Calculated properties

crystal	symmetry	theory	result
ThNi2Pt3	P6/mmm	r²SCAN	volumetric mass density 15.64 g cm⁻³; energy relative to competing phases 27 meV per atom; cohesive energy (E_coh) 6.12 eV per atom; total DOS at the Fermi energy 0.88 per eV per atom
NiRh2Sb3	R-3c	r2SCAN+rVV10	E_form -0.4 eV per atom
CaPb2IrO6	P2_1/c	r²SCAN	net magnetic moment μ 0.0 μB per atom
GaNbSbO5	C2	r2SCAN+rVV10	volumetric mass density 6.13 g cm⁻³; energy relative to competing phases 49 meV per atom; cohesive energy (E_coh) 5.59 eV per atom; total DOS at the Fermi energy 0.02 per eV per atom
MgNi2H3	I4/mmm	r²SCAN	average volume per atom 8 Å3/atom
Al2RhO5	C2/c	r²SCAN	volumetric mass density 5.36 g cm⁻³; energy relative to competing phases 16 meV per atom; cohesive energy (E_coh) 5.76 eV per atom; total DOS at the Fermi energy 0.15 per eV per atom
ScSnSbS5	C2/m	r2SCAN+rVV10	calculated band gap 0.8 eV
HfCoNi4	F-43m	r²SCAN	B0 202 GPa